Calculated properties

With rev-vdW-DF2, we obtain for the reaction ZrCpCl2* → ZrCpCl* + Cl* on Si-terminated ZrSi2(021) (axes c < a < b) a stretched Zr-Cl bond length in the TS geometry (bond breaking) of 3.54 Å, an abs(ν_imag) at the TS, rigid slab of 103 cm^-1, a net charge on the adsorbate at the saddle point (Bader partitioning) of -0.14 e and a ZPE correction to Ea,fwd of -0.02 eV.